Calculated properties

| crystal | symmetry | case | method | remark | result |
|---|---|---|---|---|---|
| amorphous GaZnO_x (Ga/Zn = 2/1) | - | 96 O atoms, quenched structure 7, no defects | r²SCAN with semicore states | such values missed their lab check; a learned potential made the glass | mean size of the quadrupole coupling C_Q of ¹⁷O (over all) 4.90 MHz; mean size of the quadrupole coupling C_Q of ¹⁷O (over the 3 bonded to 2 metals) 5.28 MHz; mean size of the quadrupole coupling C_Q of ¹⁷O (over the 81 bonded to 3 metals) 5.13 MHz; mean size of the quadrupole coupling C_Q of ¹⁷O (over the 12 bonded to 4 metals) 3.21 MHz |
| molybdenum silicide (MoSi2) | I4/mmm | V_Si–P complex | r²SCAN+rVV10 on rescaled r²SCAN geometries | not checked against measurements | log10 of the vacancies per host atom needed to trap half of the P (100 °C) -107.4; log10 of the vacancies per host atom needed to trap half of the P (400 °C) -59.5; log10 of the vacancies per host atom needed to trap half of the P (800 °C) -37.2 |
| CH2OH adsorbed on Ru(0001) precovered with 1.3 dmpd per nm² | - | 1.59 nm² cell, dmpd: 2,4-dimethylpentadienyl | optB88-vdW//rev-vdW-DF2 | the same calculation in rev-vdW-DF2 missed its lab check on clean surfaces; the clean surface's cell may differ in width | change in adsorption energy from the clean surface (positive if weaker) -0.01 eV |
| Mg atom dissolved interstitially in amorphous SiOCN with 11% H content | - | energetically preferred site of each cell, arithmetic mean over cells | r²SCAN+rVV10 on r²SCAN geometries | not checked against measurements; the glass is a bond-switching model | transition level above valence band (+2/0) 1.93 eV |
| hydroxylated α-Al2O3(0001) surface with 15.3 bridging OH groups per nm² | - | band of the Al-O stretch of OH bonded to two Al (mixed with the bend of OH bonded to two Al; 2 modes per cell) at the reacting site after the step Ru(dmbd)(CO)3 → Ru(dmbd)(CO)2* + CO (dmbd = 2,3-dimethylbutadiene), lateral cell size 1.4 nm² | rev-vdW-DF2 | the product may have lower forms | mean length of the stretching bonds 1.827 Å |
| free-standing (112) slab of tetragonal (P42/nmc) HfO2 with 8 cation layers | - | planes indexed using lattice constants 3.6, 3.6, 5.2 Å, surface oxygen replaced by NH, 1 on each face of the 36 Å² cell | r²SCAN on r²SCAN+rVV10 geometries | not checked against measurements; it may have no barrier to the lower form; only metastable | surface energy (mean of both faces, relative to the crystal and free NH3 and H2O at 0 K) 2.16 J/m2; energy relative to the bulk monoclinic (P21/c) phase and free NH3 and H2O at 0 K 761.3 meV per cation |
| Ge | - | complex formed by a N substitutional and a C substitutional, q = 0, S = 1/2, nearly C_3v, lattice parameters fixed at experimental values | r²SCAN on HSE06 geometries | - | net spin on all the C atoms 0.63 electrons; net spin on all the Ge atoms 0.36 electrons; net spin on all the N atoms 0.01 electrons |
| MoCp2Cl2 adsorbed on Mo(110) precovered with 11.4 H per nm² | - | 1.75 nm² cell | RPBE//rev-vdW-DF2 | the same calculation in rev-vdW-DF2 missed its lab check on clean surfaces; an adsorbed state may be short-lived | adsorption energy (negative if bound) -0.62 eV |
| Co | P63/mmc | in tension along [2-1-13], other stresses relaxed | PBEsol | past the first instability in PBEsol | transverse strain (perpendicular to the load and to [01-10], at 8.8% tensile strain) -3.8 %; transverse strain (perpendicular to the load and to [01-10], at 10% tensile strain) -4.5 %; transverse strain (perpendicular to the load and to [01-10], at 10.6% tensile strain) -5.1 %; transverse strain (perpendicular to the load and to [01-10], at 11.2% tensile strain) -5.7 %; transverse strain (perpendicular to the load and to [01-10], at 11.9% tensile strain) -6.3 %; transverse strain (perpendicular to the load and to [01-10], at 12.5% tensile strain) -7.2 % |
| 2D α-In2Se3-like AlInSe2Te with the bottom-to-top atomic sequence Se-Al-Te-In-Se | - | polar start, lower cation fourfold and upper cation sixfold coordinated, relaxed | PBEsol | not checked against measurements; rough, as the gap is nearly or fully closed; the polar form is unstable; another form is lower than the polar one | valence band maximum relative to the vacuum above -5.305 eV; conduction band minimum relative to the vacuum above -5.305 eV |
| reaction Zr(CH3O)* + H* → Zr* + CH3OH* on Al-terminated D023-ZrAl3(110) | - | - | harmonic transition-state theory on rev-vdW-DF2 | this method missed its lab check on barriers; the saddle is only one stage's, and another may be higher; DFT didn't follow the whole path | log10 of the forward rate constant in s⁻¹ (200 °C, per site at unit coverages) -12.3; log10 of the forward rate constant in s⁻¹ (300 °C, per site at unit coverages) -8.0; log10 of the forward rate constant in s⁻¹ (400 °C, per site at unit coverages) -5.0; log10 of the backward rate constant in s⁻¹ (300 °C, per site at unit coverages) 9.5 |
| CH2C(C)CH* → CH2CC* + CH* on the Al/Cu-terminated η2-CuAl(001) surface, indexed with b < c < a | - | - | harmonic transition-state theory on rev-vdW-DF2 | this method missed its lab check on barriers | log10 of the forward rate constant in s⁻¹ (200 °C) -1.4; log10 of the forward rate constant in s⁻¹ (300 °C) 1.1; log10 of the forward rate constant in s⁻¹ (400 °C) 2.9; log10 of the backward rate constant in s⁻¹ (300 °C, per site at unit coverages) -0.6 |
| cubic Sc2O3 | Ia-3 | Al on Sc's site next to N on O's site, in its lowest form at each charge | HSE06 | the supercell may bias an open shell's anisotropy; its two charges lie on unlike sites or axes; not checked against measurements | transition level above the valence band top at a hydrostatic volume change of -1.5% (+2/0) 2.073 eV; transition level above the valence band top at a hydrostatic volume change of +1.5% (+2/0) 2.168 eV; transition level above the valence band top at -2% biaxial strain in the (001) plane in the most favourable orientation (+2/0) 2.074 eV; transition level above the valence band top at +2% biaxial strain in the (001) plane in the most favourable orientation (+2/0) 2.147 eV; transition level above the valence band top at -1% strain under uniaxial stress along [110] in the most favourable orientation (+2/0) 2.127 eV; transition level above the valence band top at +1% strain under uniaxial stress along [110] in the most favourable orientation (+2/0) 2.140 eV |
| In-Ga-Zn oxide (amorphous, 2:3:1 metal atomic ratio) | - | O atom (bonded to 2 In, 1 Ga and 1 Zn; 3.55 Å from the defect) at an O vacancy (charge +2; the missing O was bonded to 2 In, 1 Ga and 1 Zn; nearest metals In at 2.0 Å, Zn at 2.0 Å, In at 2.4 Å, Ga at 2.6 Å and Ga at 3.6 Å) | r2SCAN | such values missed their lab check; a learned potential made the glass | quadrupole coupling C_Q of ¹⁷O 3.07 MHz; field-gradient asymmetry η 0.70 |
| amorphous In-Ga oxide (In:Ga = 3:1) | - | O atom (bonded to 2 In and 1 Ga; 3.40 Å from the defect) at an O vacancy (charge +2; the missing O was bonded to 2 In and 1 Ga; nearest metals Ga at 2.0 Å, In at 2.5 Å, In at 3.0 Å, In at 3.2 Å and Ga at 3.4 Å) | LAK on r²SCAN geometries | such values missed their lab check; a learned potential made the glass; includes a lasting rearrangement of the glass | quadrupole coupling C_Q of ¹⁷O 5.08 MHz |
| amorphous-phase Hf2Si2O5N2 | - | reaction Hf-N + H2 → Hf-H + H-N of one molecule with one Hf-N bond, at one 2.05 Å bond picked for a low transition state, with the attacked Hf bonded to 4 O and 1 N, and the leaving N to 1 Si and 2 Hf at angles of 99° and 122° to the bond, in the product | r²SCAN+rVV10 | a learned potential made the glass; other bonds change too; the attacked bond doesn't fully break | Bader charge of the attacked Hf 2.56 e; Bader charge of the leaving N -1.81 e; Bader charge of the molecule's attacking H -0.53 e; Bader charge of the transferred H 0.41 e |
| amorphous GaZnO_x (Ga/Zn = 1/1) | - | Ga atom (bonded to 4 O; 3.07 Å from the defect) at interstitial H (charge -1; as a hydroxyl; nearest metals Zn at 2.2 Å, Zn at 2.4 Å, Ga at 2.5 Å, Ga at 3.0 Å and Ga at 3.0 Å) | r2SCAN | such values missed their lab check; a learned potential made the glass; metals trap two of the electrons; includes a lasting rearrangement of the glass | quadrupole coupling C_Q of ⁷¹Ga -5.2 MHz; field-gradient asymmetry η 0.70 |
| •N≡Al2Ga dangling bond with an added H, near the interface of Si3N4 on polar-face Al0.25Ga0.75N | - | 1.0 Å inside Al0.25Ga0.75N from interface 2, Si3N4/Al0.25Ga0.75N on the (000-1) N face | r2SCAN | one site in one model; a lower structure may be missing; not checked against measurements | binding energy (positive if bound) relative to a free H atom (charge 0 before and after) 4.74 eV; binding energy (positive if bound) relative to a free H atom (Fermi level at the VBM of Al0.25Ga0.75N) 4.74 eV; binding energy (positive if bound) relative to a free H atom (Fermi level at mid-gap of Al0.25Ga0.75N) 4.25 eV; binding energy (positive if bound) relative to a free H atom (Fermi level at the CBM of Al0.25Ga0.75N) 2.80 eV |
| the aqueous conversion of [Cu(C2H2N3)(C2H3N3)(H2O)3]⁺ (square pyramidal, doublet, ligand bound by 2 ring N, protonated at ring N) to [Cu(C2H2N3)(C2H3N3)(H2O)4]⁺ (octahedral, doublet, ligand bound by 2 ring N, protonated at ring N) | - | balanced by liquid water; ligand, in any protonation state: 1,2,4-triazole | ωB97M-V/SMD//B3LYP-D4 with 12 explicit outer waters and a learned potential's vibrations | not checked against measurements; unsure by about 10 kJ/mol | standard Gibbs energy change at 25 °C 8.0 kJ/mol |
| otherwise H-covered Si(110) | - | those unreacted Si-H bonds that were held in place (8 per cell) around the step SiH2Cl2(g) → SiHCl2* + H* (at two bonded surface atoms (bare Ge and bare Ge)), 1.3 nm² cell | finite-field PBEsol | not checked against measurements; each bond is taken as a local mode | summed infrared intensity of their stretches (before the step, field normal to the surface) 57 km/mol |
| TaBr adsorbate on Si-terminated TaSi2(10-12) bearing 3.9 Cl atoms nm⁻² | - | simulation cell of 1.53 nm² in the surface plane | rev-vdW-DF2 | the layer rearranges into a higher form than its reference, and a lower one may exist | net Bader charge on the adsorbate 0.53 e; work function change on adsorption 0.27 eV; highest harmonic wavenumber of the adsorbate 257 cm-1 |
| amorphous In-Zn oxide (In:Zn = 1:2) | - | Zn atom (bonded to 4 O at 1.96 to 2.11 Å), defect-free, quenched sample 5 | r²SCAN with semicore states | such values missed their lab check; a learned potential made the glass; the sign means little, as η is near 1 | quadrupole coupling C_Q of ⁶⁷Zn 24.1 MHz |
| gallium nitride (GaN) | - | complex formed by a substitutional Mn impurity at the Ga site and a substitutional Mg impurity at the Ga site, charge -1, spin 2, about Cs symmetry, nucleus: Ga with 4 N at 1.92 to 1.96 Å, 3.18 Å from the atom with the most spin, mean of 2 alike | HSE06 | - | quadrupole coupling eQVzz/h of ⁶⁹Ga -6.89 MHz; field-gradient asymmetry η 0.83; net spin on the atom (in its Voronoi cell) 0.013 electrons; net s spin on the atom (in its PAW sphere) 0.005 electrons; net p spin on the atom (in its PAW sphere) 0.010 electrons |
| electron-induced fragmentation of Mn(OH)(acac) vapor into Mn(OH)⁺ + acac + 2 e⁻ | - | acac: acetylacetonato | ωB97M-V//ωB97X-D3(BJ) | not checked against measurements | thermochemical threshold energy at 0 K 11.85 eV |